Relaxed structures from a DFT study of Zn at the Σ9 (114)[1-10] symmetric tilt grain boundary in fcc Ir

They can include metastable forms and reference structures, such as a clean host or a free molecule. Learned potentials proposed many of the starting structures, and made any amorphous part.

A periodic cell (Ir199Zn), relaxed in r2SCAN with the first 36 atoms held:
200
Lattice="10.8752 0 0 5.4376 11.5349 0 0 0 23.2829" pbc="T T T"
Ir 4.758 9.458 0.509
Ir 7.477 9.458 0.509
Ir 10.196 9.458 0.509
Ir 12.914 9.458 0.509
Ir 3.399 4.571 0.567
Ir 6.117 4.571 0.567
Ir 8.836 4.571 0.567
Ir 11.555 4.571 0.567
Ir 0.68 0.226 0.78
Ir 3.399 0.226 0.78
Ir 6.117 0.226 0.78
Ir 8.836 0.226 0.78
Ir 6.117 7.232 1.702
Ir 8.836 7.232 1.702
Ir 11.555 7.232 1.702
Ir 14.274 7.232 1.702
Ir 2.039 2.496 1.785
Ir 4.758 2.496 1.785
Ir 7.477 2.496 1.785
Ir 10.196 2.496 1.785
Ir 4.758 4.405 21.476
Ir 7.477 4.405 21.476
Ir 10.196 4.405 21.476
Ir 12.914 4.405 21.476
Ir 6.117 8.802 21.663
Ir 8.836 8.802 21.663
Ir 11.555 8.802 21.663
Ir 14.274 8.802 21.663
Ir 2.039 1.825 22.407
Ir 4.758 1.825 22.407
Ir 7.477 1.825 22.407
Ir 10.196 1.825 22.407
Ir 4.758 6.691 22.827
Ir 7.477 6.691 22.827
Ir 10.196 6.691 22.827
Ir 12.914 6.691 22.827
Ir 6.119 9.699 2.719
Ir 8.836 9.699 2.72
Ir 11.55 9.696 2.726
Ir 14.281 9.697 2.726
Ir 4.759 5.191 2.881
Ir 7.478 5.195 2.884
Ir 10.196 5.191 2.881
Ir 12.916 5.191 2.881
Ir 0.679 0.72 3.388
Ir 3.399 0.72 3.388
Ir 6.12 0.723 3.381
Ir 8.832 0.723 3.381
Ir 4.763 7.769 3.96
Ir 7.478 7.775 3.964
Ir 10.192 7.769 3.96
Ir 12.915 7.77 3.961
Ir 3.399 3.273 4.18
Ir 6.122 3.275 4.176
Ir 8.835 3.275 4.176
Ir 11.557 3.273 4.18
Ir 7.478 10.385 4.895
Ir 10.201 10.382 4.88
Ir 12.916 10.385 4.889
Ir 15.63 10.381 4.88
Ir 3.4 5.849 5.202
Ir 6.114 5.838 5.206
Ir 8.841 5.839 5.207
Ir 11.555 5.849 5.202
Ir 2.041 1.371 5.636
Ir 4.761 1.37 5.621
Ir 7.479 1.371 5.627
Ir 10.197 1.37 5.621
Ir 6.12 8.454 6.212
Ir 8.836 8.455 6.212
Ir 11.554 8.451 6.208
Ir 14.276 8.451 6.208
Ir 2.039 3.906 6.457
Ir 4.758 3.898 6.456
Ir 7.477 3.905 6.459
Ir 10.196 3.899 6.456
Ir 6.124 10.989 7.146
Ir 8.833 10.989 7.146
Ir 11.551 10.982 7.133
Ir 14.28 10.983 7.133
Ir 4.763 6.537 7.493
Ir 7.478 6.534 7.497
Ir 10.193 6.537 7.493
Ir 12.916 6.53 7.486
Ir 3.408 1.978 7.891
Ir 6.115 1.96 7.906
Ir 8.84 1.961 7.906
Ir 11.547 1.978 7.892
Ir 4.769 9.064 8.518
Ir 7.478 9.063 8.52
Ir 10.186 9.064 8.518
Ir 12.915 9.056 8.514
Ir 3.401 4.592 8.628
Ir 6.116 4.582 8.63
Ir 8.838 4.581 8.63
Ir 11.553 4.592 8.628
Ir 4.767 0.084 9.434
Ir 10.193 0.084 9.434
Ir 7.48 0.102 9.453
Zn 2.042 0.154 9.583
Ir 3.401 7.142 9.83
Ir 6.118 7.136 9.836
Ir 8.838 7.137 9.837
Ir 11.555 7.142 9.83
Ir 4.748 2.742 10.02
Ir 7.477 2.743 10.019
Ir 10.207 2.742 10.02
Ir 2.04 2.771 10.023
Ir 6.108 9.68 10.783
Ir 8.85 9.681 10.783
Ir 11.56 9.698 10.772
Ir 14.274 9.698 10.772
Ir 3.4 4.866 11.178
Ir 6.118 4.851 11.179
Ir 8.838 4.851 11.179
Ir 11.555 4.866 11.178
Ir 3.39 2.017 12.127
Ir 11.565 2.017 12.127
Ir 6.115 2.064 12.141
Ir 8.84 2.064 12.141
Ir 4.757 6.955 12.216
Ir 7.478 6.975 12.202
Ir 10.198 6.955 12.217
Ir 12.915 6.978 12.206
Ir 10.196 11.287 12.421
Ir 12.917 11.297 12.415
Ir 15.638 11.287 12.421
Ir 7.48 11.242 12.467
Ir 2.041 4.293 13.328
Ir 4.758 4.296 13.333
Ir 7.478 4.292 13.335
Ir 10.199 4.296 13.333
Ir 6.117 9.027 13.45
Ir 11.556 9.036 13.438
Ir 14.276 9.036 13.439
Ir 8.84 9.026 13.452
Ir 2.039 1.832 14.35
Ir 4.755 1.834 14.355
Ir 7.477 1.832 14.355
Ir 10.198 1.834 14.354
Ir 3.397 6.337 14.523
Ir 6.119 6.337 14.522
Ir 8.837 6.337 14.522
Ir 11.558 6.337 14.523
Ir 10.2 10.814 15.032
Ir 12.916 10.815 15.029
Ir 15.631 10.813 15.032
Ir 7.478 10.811 15.056
Ir 3.398 3.76 15.593
Ir 6.117 3.759 15.595
Ir 8.836 3.759 15.595
Ir 11.556 3.759 15.592
Ir 4.755 8.256 15.823
Ir 7.477 8.252 15.826
Ir 10.199 8.256 15.823
Ir 12.915 8.258 15.822
Ir 0.68 1.153 16.528
Ir 3.398 1.153 16.528
Ir 6.117 1.153 16.526
Ir 8.837 1.153 16.527
Ir 4.758 5.687 16.842
Ir 7.478 5.686 16.842
Ir 10.197 5.687 16.842
Ir 12.915 5.686 16.843
Ir 6.117 10.162 17.266
Ir 8.838 10.162 17.267
Ir 11.556 10.162 17.266
Ir 14.275 10.162 17.266
Ir 2.039 3.091 17.849
Ir 4.758 3.09 17.849
Ir 7.477 3.091 17.849
Ir 10.196 3.091 17.849
Ir 6.117 7.632 18.101
Ir 8.836 7.633 18.101
Ir 11.556 7.633 18.102
Ir 14.273 7.633 18.102
Ir 2.039 0.562 18.78
Ir 4.758 0.56 18.778
Ir 7.477 0.56 18.776
Ir 10.195 0.56 18.778
Ir 3.399 5.011 19.129
Ir 6.118 5.012 19.13
Ir 8.836 5.012 19.13
Ir 11.555 5.012 19.129
Ir 4.757 9.576 19.546
Ir 7.477 9.576 19.543
Ir 10.197 9.576 19.545
Ir 12.915 9.576 19.544
Ir 3.398 2.488 20.159
Ir 6.117 2.488 20.159
Ir 8.835 2.488 20.159
Ir 11.554 2.488 20.159
Ir 4.756 6.952 20.279
Ir 7.476 6.953 20.278
Ir 10.195 6.952 20.279
Ir 12.914 6.952 20.28
Ir 6.117 11.437 21.081
Ir 8.836 11.436 21.081
Ir 11.555 11.436 21.08
Ir 14.274 11.436 21.08

A periodic cell (Ir199Zn), relaxed in r2SCAN with the first 36 atoms held:
200
Lattice="10.8752 0 0 5.4376 11.5349 0 0 0 23.2829" pbc="T T T"
Ir 4.758 9.458 0.509
Ir 7.477 9.458 0.509
Ir 10.196 9.458 0.509
Ir 12.914 9.458 0.509
Ir 3.399 4.571 0.567
Ir 6.117 4.571 0.567
Ir 8.836 4.571 0.567
Ir 11.555 4.571 0.567
Ir 0.68 0.226 0.78
Ir 3.399 0.226 0.78
Ir 6.117 0.226 0.78
Ir 8.836 0.226 0.78
Ir 6.117 7.232 1.702
Ir 8.836 7.232 1.702
Ir 11.555 7.232 1.702
Ir 14.274 7.232 1.702
Ir 2.039 2.496 1.785
Ir 4.758 2.496 1.785
Ir 7.477 2.496 1.785
Ir 10.196 2.496 1.785
Ir 4.758 4.405 21.476
Ir 7.477 4.405 21.476
Ir 10.196 4.405 21.476
Ir 12.914 4.405 21.476
Ir 6.117 8.802 21.663
Ir 8.836 8.802 21.663
Ir 11.555 8.802 21.663
Ir 14.274 8.802 21.663
Ir 2.039 1.825 22.407
Ir 4.758 1.825 22.407
Ir 7.477 1.825 22.407
Ir 10.196 1.825 22.407
Ir 4.758 6.691 22.827
Ir 7.477 6.691 22.827
Ir 10.196 6.691 22.827
Ir 12.914 6.691 22.827
Ir 6.119 9.696 2.723
Ir 8.837 9.696 2.723
Ir 11.556 9.695 2.724
Ir 14.275 9.696 2.723
Ir 4.759 5.189 2.883
Ir 7.477 5.189 2.883
Ir 10.197 5.188 2.883
Ir 12.915 5.188 2.883
Ir 0.679 0.718 3.386
Ir 3.395 0.719 3.389
Ir 6.116 0.719 3.387
Ir 8.839 0.719 3.389
Ir 4.759 7.768 3.961
Ir 7.477 7.767 3.961
Ir 10.196 7.768 3.961
Ir 12.916 7.769 3.961
Ir 3.399 3.271 4.181
Ir 6.119 3.271 4.181
Ir 8.838 3.271 4.181
Ir 11.556 3.271 4.185
Ir 7.477 10.381 4.894
Ir 10.197 10.382 4.892
Ir 12.915 10.382 4.892
Ir 15.635 10.381 4.893
Ir 3.398 5.84 5.205
Ir 6.118 5.842 5.206
Ir 8.838 5.841 5.205
Ir 11.556 5.841 5.207
Ir 2.039 1.369 5.628
Ir 4.757 1.368 5.628
Ir 7.481 1.368 5.628
Ir 10.199 1.369 5.629
Ir 6.119 8.443 6.212
Ir 8.837 8.445 6.21
Ir 11.556 8.444 6.21
Ir 14.276 8.444 6.21
Ir 2.038 3.895 6.462
Ir 4.758 3.894 6.459
Ir 7.478 3.894 6.459
Ir 10.196 3.895 6.462
Ir 6.119 10.975 7.147
Ir 8.838 10.972 7.142
Ir 11.557 10.971 7.144
Ir 14.276 10.972 7.142
Ir 4.755 6.522 7.492
Ir 7.482 6.521 7.492
Ir 10.198 6.523 7.491
Ir 12.914 6.523 7.491
Ir 3.393 1.954 7.908
Ir 6.118 1.953 7.908
Ir 8.843 1.954 7.907
Ir 11.556 1.954 7.937
Ir 4.759 9.046 8.518
Ir 7.478 9.046 8.518
Ir 10.197 9.046 8.52
Ir 12.915 9.046 8.521
Ir 3.4 4.583 8.632
Ir 6.118 4.58 8.633
Ir 8.835 4.583 8.633
Ir 11.555 4.567 8.645
Ir 4.76 0.095 9.446
Ir 7.481 0.095 9.446
Ir 2.039 0.097 9.465
Ir 10.201 0.097 9.464
Ir 3.401 7.126 9.829
Ir 6.118 7.136 9.838
Ir 8.835 7.126 9.829
Ir 11.556 7.133 9.832
Ir 4.751 2.741 10.013
Ir 7.485 2.74 10.013
Ir 10.192 2.749 10.048
Ir 2.045 2.75 10.048
Ir 6.12 9.704 10.775
Ir 8.84 9.69 10.774
Ir 11.558 9.699 10.775
Ir 14.275 9.69 10.774
Ir 3.398 4.848 11.182
Ir 8.838 4.848 11.182
Ir 6.118 4.854 11.183
Ir 11.556 4.861 11.188
Zn 11.556 1.973 12.076
Ir 3.452 2.053 12.136
Ir 6.118 2.056 12.143
Ir 8.783 2.058 12.137
Ir 4.76 6.969 12.208
Ir 7.476 6.968 12.209
Ir 10.195 6.969 12.205
Ir 12.916 6.967 12.206
Ir 7.487 11.252 12.445
Ir 10.194 11.29 12.419
Ir 12.921 11.289 12.42
Ir 15.627 11.253 12.444
Ir 2.04 4.325 13.333
Ir 4.755 4.299 13.338
Ir 7.481 4.299 13.339
Ir 10.197 4.324 13.332
Ir 6.118 9.046 13.428
Ir 8.842 9.013 13.469
Ir 11.556 9.02 13.45
Ir 14.27 9.013 13.469
Ir 2.026 1.836 14.312
Ir 10.209 1.836 14.312
Ir 4.753 1.841 14.364
Ir 7.482 1.84 14.364
Ir 6.118 6.337 14.524
Ir 11.556 6.344 14.525
Ir 3.406 6.356 14.526
Ir 8.831 6.356 14.526
Ir 7.478 10.821 15.035
Ir 10.198 10.819 15.027
Ir 12.914 10.82 15.027
Ir 15.634 10.821 15.035
Ir 3.395 3.764 15.588
Ir 6.118 3.761 15.595
Ir 8.84 3.764 15.588
Ir 11.555 3.752 15.574
Ir 4.756 8.261 15.819
Ir 7.479 8.261 15.818
Ir 10.198 8.264 15.824
Ir 12.912 8.264 15.824
Ir 0.68 1.16 16.508
Ir 3.392 1.161 16.516
Ir 6.117 1.153 16.532
Ir 8.844 1.162 16.517
Ir 4.758 5.688 16.844
Ir 7.478 5.688 16.844
Ir 10.198 5.689 16.841
Ir 12.913 5.689 16.841
Ir 6.118 10.168 17.266
Ir 8.834 10.171 17.267
Ir 11.556 10.164 17.263
Ir 14.277 10.17 17.266
Ir 2.038 3.093 17.843
Ir 4.758 3.094 17.848
Ir 7.477 3.094 17.848
Ir 10.197 3.093 17.843
Ir 6.117 7.636 18.098
Ir 8.837 7.638 18.102
Ir 11.555 7.636 18.102
Ir 14.273 7.638 18.101
Ir 2.034 0.564 18.773
Ir 4.751 0.564 18.763
Ir 7.484 0.564 18.764
Ir 10.2 0.564 18.773
Ir 3.398 5.013 19.128
Ir 6.117 5.016 19.128
Ir 8.837 5.013 19.128
Ir 11.555 5.013 19.126
Ir 4.757 9.576 19.542
Ir 7.478 9.576 19.543
Ir 10.196 9.58 19.545
Ir 12.915 9.58 19.544
Ir 3.397 2.49 20.157
Ir 6.117 2.488 20.157
Ir 8.836 2.49 20.157
Ir 11.554 2.489 20.157
Ir 4.757 6.952 20.279
Ir 7.476 6.952 20.279
Ir 10.195 6.953 20.279
Ir 12.914 6.953 20.279
Ir 6.118 11.438 21.083
Ir 8.835 11.439 21.075
Ir 11.555 11.439 21.075
Ir 14.275 11.439 21.074

A periodic cell (Ir199Zn), relaxed in r2SCAN with the first 36 atoms held:
200
Lattice="10.8752 0 0 5.4376 11.5349 0 0 0 23.2829" pbc="T T T"
Ir 4.758 9.458 0.509
Ir 7.477 9.458 0.509
Ir 10.196 9.458 0.509
Ir 12.914 9.458 0.509
Ir 3.399 4.571 0.567
Ir 6.117 4.571 0.567
Ir 8.836 4.571 0.567
Ir 11.555 4.571 0.567
Ir 0.68 0.226 0.78
Ir 3.399 0.226 0.78
Ir 6.117 0.226 0.78
Ir 8.836 0.226 0.78
Ir 6.117 7.232 1.702
Ir 8.836 7.232 1.702
Ir 11.555 7.232 1.702
Ir 14.274 7.232 1.702
Ir 2.039 2.496 1.785
Ir 4.758 2.496 1.785
Ir 7.477 2.496 1.785
Ir 10.196 2.496 1.785
Ir 4.758 4.405 21.476
Ir 7.477 4.405 21.476
Ir 10.196 4.405 21.476
Ir 12.914 4.405 21.476
Ir 6.117 8.802 21.663
Ir 8.836 8.802 21.663
Ir 11.555 8.802 21.663
Ir 14.274 8.802 21.663
Ir 2.039 1.825 22.407
Ir 4.758 1.825 22.407
Ir 7.477 1.825 22.407
Ir 10.196 1.825 22.407
Ir 4.758 6.691 22.827
Ir 7.477 6.691 22.827
Ir 10.196 6.691 22.827
Ir 12.914 6.691 22.827
Ir 6.118 9.697 2.723
Ir 8.837 9.692 2.721
Ir 11.556 9.692 2.723
Ir 14.275 9.692 2.721
Ir 4.759 5.194 2.883
Ir 7.477 5.194 2.882
Ir 10.198 5.188 2.886
Ir 12.914 5.188 2.887
Ir 0.679 0.72 3.383
Ir 3.397 0.709 3.384
Ir 6.117 0.712 3.384
Ir 8.837 0.71 3.385
Ir 4.76 7.766 3.959
Ir 7.476 7.765 3.958
Ir 10.198 7.763 3.963
Ir 12.913 7.764 3.963
Ir 3.406 3.267 4.168
Ir 6.119 3.267 4.162
Ir 8.83 3.268 4.169
Ir 11.556 3.269 4.191
Ir 7.486 10.365 4.895
Ir 10.2 10.381 4.89
Ir 12.912 10.381 4.89
Ir 15.627 10.364 4.895
Ir 3.396 5.841 5.212
Ir 6.118 5.841 5.205
Ir 8.84 5.842 5.211
Ir 11.556 5.837 5.228
Ir 2.036 1.363 5.621
Ir 4.76 1.369 5.615
Ir 7.479 1.369 5.615
Ir 10.202 1.362 5.622
Ir 8.841 8.443 6.21
Ir 11.556 8.437 6.217
Ir 14.271 8.443 6.211
Ir 6.119 8.456 6.212
Ir 4.763 3.894 6.444
Ir 7.472 3.895 6.444
Ir 2.039 3.886 6.452
Ir 10.196 3.886 6.451
Ir 6.119 10.965 7.142
Ir 8.837 10.98 7.139
Ir 11.557 10.968 7.143
Ir 14.276 10.98 7.139
Ir 4.756 6.527 7.485
Ir 7.482 6.527 7.486
Ir 10.19 6.52 7.503
Ir 12.922 6.52 7.503
Ir 11.556 1.943 7.897
Ir 3.391 1.968 7.896
Ir 6.118 1.956 7.896
Ir 8.845 1.968 7.897
Ir 4.757 9.042 8.518
Ir 7.48 9.043 8.518
Ir 10.2 9.042 8.523
Ir 12.912 9.042 8.523
Ir 3.433 4.569 8.623
Ir 6.117 4.587 8.631
Ir 8.803 4.569 8.623
Zn 11.555 4.617 8.637
Ir 4.758 0.104 9.439
Ir 7.483 0.103 9.439
Ir 2.039 0.106 9.45
Ir 10.202 0.106 9.45
Ir 3.394 7.123 9.83
Ir 6.119 7.137 9.837
Ir 8.843 7.123 9.831
Ir 11.556 7.166 9.863
Ir 4.755 2.731 10.017
Ir 7.481 2.731 10.017
Ir 2.048 2.771 10.001
Ir 10.188 2.77 10.001
Ir 6.12 9.712 10.766
Ir 8.839 9.708 10.767
Ir 11.557 9.724 10.763
Ir 14.276 9.707 10.767
Ir 3.394 4.846 11.175
Ir 8.843 4.846 11.175
Ir 11.555 4.85 11.173
Ir 6.119 4.85 11.182
Ir 3.397 2.091 12.145
Ir 6.118 2.107 12.149
Ir 8.839 2.09 12.146
Ir 11.555 2.149 12.133
Ir 4.758 6.97 12.207
Ir 7.478 6.971 12.207
Ir 10.199 6.955 12.215
Ir 12.912 6.955 12.214
Ir 7.476 11.327 12.406
Ir 10.199 11.321 12.412
Ir 12.916 11.32 12.412
Ir 15.639 11.327 12.406
Ir 2.043 4.306 13.346
Ir 4.761 4.314 13.34
Ir 7.476 4.313 13.34
Ir 10.193 4.306 13.347
Ir 8.836 9.046 13.432
Ir 11.556 9.046 13.418
Ir 14.276 9.046 13.432
Ir 6.118 9.051 13.43
Ir 2.034 1.834 14.354
Ir 4.753 1.841 14.352
Ir 7.481 1.841 14.352
Ir 10.2 1.834 14.354
Ir 3.399 6.353 14.523
Ir 6.118 6.353 14.524
Ir 8.836 6.353 14.523
Ir 11.556 6.351 14.524
Ir 7.478 10.82 15.023
Ir 10.197 10.823 15.023
Ir 12.915 10.822 15.023
Ir 15.634 10.82 15.023
Ir 3.396 3.768 15.592
Ir 6.117 3.767 15.598
Ir 8.839 3.768 15.593
Ir 11.555 3.764 15.599
Ir 4.759 8.269 15.82
Ir 7.476 8.269 15.82
Ir 10.196 8.27 15.819
Ir 12.915 8.269 15.819
Ir 0.68 1.157 16.528
Ir 3.399 1.16 16.528
Ir 6.118 1.159 16.524
Ir 8.835 1.16 16.528
Ir 4.758 5.692 16.844
Ir 7.478 5.692 16.844
Ir 10.197 5.694 16.845
Ir 12.914 5.694 16.845
Ir 6.118 10.169 17.263
Ir 8.837 10.17 17.262
Ir 11.556 10.17 17.261
Ir 14.274 10.17 17.262
Ir 2.04 3.094 17.85
Ir 4.759 3.095 17.849
Ir 7.476 3.095 17.849
Ir 10.195 3.094 17.85
Ir 6.117 7.639 18.098
Ir 8.836 7.64 18.098
Ir 11.555 7.642 18.098
Ir 14.273 7.64 18.098
Ir 2.039 0.564 18.777
Ir 4.758 0.565 18.776
Ir 7.477 0.565 18.776
Ir 10.195 0.564 18.777
Ir 3.399 5.014 19.13
Ir 6.117 5.015 19.13
Ir 8.836 5.015 19.131
Ir 11.555 5.015 19.131
Ir 4.758 9.579 19.543
Ir 7.477 9.579 19.543
Ir 10.196 9.579 19.543
Ir 12.914 9.58 19.543
Ir 3.398 2.49 20.159
Ir 6.117 2.49 20.161
Ir 8.835 2.49 20.159
Ir 11.554 2.49 20.157
Ir 4.757 6.956 20.276
Ir 7.476 6.956 20.276
Ir 10.195 6.955 20.277
Ir 12.914 6.955 20.277
Ir 6.117 11.438 21.08
Ir 8.836 11.437 21.079
Ir 11.555 11.437 21.079
Ir 14.274 11.438 21.08

A periodic cell (Ir199Zn), relaxed in r2SCAN with the first 36 atoms held:
200
Lattice="10.8752 0 0 5.4376 11.5349 0 0 0 23.2829" pbc="T T T"
Ir 4.758 9.458 0.509
Ir 7.477 9.458 0.509
Ir 10.196 9.458 0.509
Ir 12.914 9.458 0.509
Ir 3.399 4.571 0.567
Ir 6.117 4.571 0.567
Ir 8.836 4.571 0.567
Ir 11.555 4.571 0.567
Ir 0.68 0.226 0.78
Ir 3.399 0.226 0.78
Ir 6.117 0.226 0.78
Ir 8.836 0.226 0.78
Ir 6.117 7.232 1.702
Ir 8.836 7.232 1.702
Ir 11.555 7.232 1.702
Ir 14.274 7.232 1.702
Ir 2.039 2.496 1.785
Ir 4.758 2.496 1.785
Ir 7.477 2.496 1.785
Ir 10.196 2.496 1.785
Ir 4.758 4.405 21.476
Ir 7.477 4.405 21.476
Ir 10.196 4.405 21.476
Ir 12.914 4.405 21.476
Ir 6.117 8.802 21.663
Ir 8.836 8.802 21.663
Ir 11.555 8.802 21.663
Ir 14.274 8.802 21.663
Ir 2.039 1.825 22.407
Ir 4.758 1.825 22.407
Ir 7.477 1.825 22.407
Ir 10.196 1.825 22.407
Ir 4.758 6.691 22.827
Ir 7.477 6.691 22.827
Ir 10.196 6.691 22.827
Ir 12.914 6.691 22.827
Ir 6.118 9.694 2.723
Ir 8.838 9.694 2.723
Ir 11.556 9.694 2.723
Ir 14.275 9.694 2.723
Ir 4.759 5.187 2.884
Ir 7.477 5.186 2.882
Ir 10.197 5.187 2.883
Ir 12.915 5.187 2.883
Ir 0.679 0.717 3.386
Ir 3.398 0.717 3.386
Ir 6.117 0.717 3.388
Ir 8.835 0.717 3.388
Ir 4.758 7.766 3.96
Ir 7.477 7.767 3.962
Ir 10.196 7.766 3.96
Ir 12.915 7.766 3.96
Ir 3.4 3.269 4.182
Ir 6.119 3.27 4.184
Ir 8.837 3.27 4.183
Ir 11.556 3.27 4.182
Ir 7.478 10.378 4.891
Ir 10.196 10.376 4.892
Ir 12.916 10.377 4.891
Ir 15.635 10.377 4.892
Ir 3.399 5.839 5.206
Ir 6.118 5.839 5.206
Ir 8.836 5.839 5.206
Ir 11.556 5.839 5.205
Ir 2.041 1.366 5.625
Ir 4.76 1.366 5.625
Ir 7.479 1.366 5.625
Ir 10.198 1.366 5.625
Ir 6.118 8.438 6.211
Ir 8.838 8.438 6.211
Ir 11.556 8.44 6.212
Ir 14.275 8.44 6.211
Ir 2.039 3.892 6.462
Ir 4.757 3.893 6.462
Ir 7.477 3.894 6.464
Ir 10.196 3.893 6.462
Ir 6.119 10.969 7.14
Ir 8.838 10.969 7.14
Ir 11.557 10.97 7.141
Ir 14.275 10.97 7.14
Ir 4.759 6.515 7.493
Ir 7.478 6.513 7.495
Ir 10.197 6.515 7.493
Ir 12.915 6.517 7.491
Ir 3.397 1.954 7.91
Ir 6.115 1.954 7.911
Ir 8.839 1.954 7.911
Ir 11.558 1.953 7.909
Ir 4.759 9.041 8.521
Ir 7.478 9.036 8.519
Ir 10.196 9.04 8.521
Ir 12.915 9.041 8.52
Ir 3.396 4.574 8.639
Ir 6.111 4.567 8.642
Ir 8.844 4.567 8.642
Ir 11.558 4.574 8.639
Ir 2.042 0.093 9.44
Ir 4.761 0.089 9.442
Ir 7.48 0.094 9.444
Ir 10.199 0.089 9.441
Ir 3.4 7.122 9.835
Ir 6.117 7.122 9.835
Ir 8.838 7.122 9.834
Ir 11.556 7.122 9.834
Ir 2.04 2.726 10.043
Ir 4.751 2.726 10.037
Ir 7.477 2.732 10.026
Ir 10.203 2.725 10.037
Ir 6.118 9.698 10.759
Ir 8.84 9.697 10.758
Ir 11.559 9.701 10.77
Ir 14.275 9.702 10.77
Ir 3.398 4.842 11.189
Ir 6.118 4.843 11.19
Ir 8.836 4.842 11.19
Ir 11.557 4.841 11.189
Ir 3.402 2.077 12.185
Ir 6.112 2.068 12.151
Ir 8.842 2.071 12.152
Ir 11.552 2.079 12.186
Ir 4.755 6.965 12.209
Ir 7.477 6.964 12.208
Ir 10.199 6.965 12.209
Ir 12.914 6.979 12.197
Ir 7.479 11.305 12.406
Ir 10.19 11.308 12.42
Ir 12.917 11.309 12.415
Ir 15.643 11.308 12.421
Ir 7.478 4.309 13.348
Ir 2.04 4.294 13.352
Ir 4.75 4.296 13.351
Ir 10.206 4.297 13.35
Ir 6.118 9.048 13.408
Ir 8.837 9.048 13.408
Ir 11.559 9.043 13.434
Ir 14.272 9.042 13.436
Zn 2.039 1.784 14.364
Ir 7.477 1.845 14.366
Ir 4.795 1.858 14.374
Ir 10.159 1.857 14.373
Ir 3.396 6.344 14.518
Ir 6.116 6.349 14.523
Ir 8.839 6.349 14.523
Ir 11.559 6.344 14.518
Ir 7.478 10.79 15.016
Ir 10.188 10.828 15.019
Ir 12.915 10.817 15.024
Ir 15.643 10.829 15.02
Ir 3.403 3.781 15.603
Ir 6.116 3.778 15.611
Ir 8.837 3.778 15.611
Ir 11.551 3.781 15.603
Ir 4.758 8.271 15.82
Ir 7.477 8.261 15.825
Ir 10.197 8.271 15.821
Ir 12.915 8.263 15.817
Ir 0.675 1.161 16.519
Ir 3.403 1.161 16.518
Ir 6.114 1.159 16.534
Ir 8.841 1.159 16.534
Ir 4.763 5.704 16.848
Ir 7.477 5.713 16.843
Ir 10.192 5.704 16.849
Ir 12.915 5.694 16.838
Ir 6.124 10.172 17.256
Ir 8.831 10.172 17.256
Ir 11.555 10.171 17.259
Ir 14.276 10.171 17.259
Ir 2.039 3.09 17.836
Ir 10.197 3.095 17.85
Ir 4.756 3.095 17.85
Ir 7.477 3.094 17.853
Ir 6.108 7.635 18.099
Ir 8.845 7.635 18.099
Ir 11.558 7.646 18.101
Ir 14.27 7.646 18.101
Ir 2.039 0.562 18.772
Ir 4.758 0.565 18.774
Ir 7.477 0.563 18.782
Ir 10.195 0.565 18.774
Ir 3.397 5.014 19.127
Ir 6.119 5.015 19.133
Ir 8.835 5.015 19.133
Ir 11.557 5.014 19.127
Ir 4.76 9.579 19.542
Ir 7.477 9.581 19.544
Ir 10.194 9.579 19.542
Ir 12.914 9.579 19.541
Ir 3.396 2.49 20.155
Ir 6.118 2.493 20.161
Ir 8.834 2.493 20.161
Ir 11.555 2.49 20.155
Ir 4.755 6.956 20.279
Ir 7.476 6.961 20.277
Ir 10.197 6.956 20.279
Ir 12.914 6.955 20.277
Ir 6.118 11.439 21.084
Ir 8.836 11.439 21.084
Ir 11.549 11.44 21.062
Ir 14.279 11.44 21.063
